crystal; symmetry; system; functional; remark; net spin moment of the cell [μB]; largest spin moment on one atom [μB]
Ni₄MgO₈; R3̄m; point defect N_O (3-fold site), 1 in every 16 substituted; DFT (r2SCAN); "not the ground state; doubtful: the moment doesn't fit the electron count, so bands are partly filled on this k-mesh"; 4.388; 1.659
SrMg2H6; P4/mmm; Au substituting for Mg, 1 in 8; rMGGAC; -; 1; 0.285